DFT results

a single F-for-O substitution in a low-density model of amorphous InGaZnO4 at 4.75 g/cm³ (charge -1, as a fluoride ion, with two electrons trapped near it, with F bonded to Ga at 1.86 Å, Zn at 2.14 Å) was studied in DFT (r2SCAN) (remark: a learned potential made the glass), where its highest harmonic wavenumber of the defect's atoms, with the host held equals 439 cm-1 and its Bader charge of that F equals -0.79 e.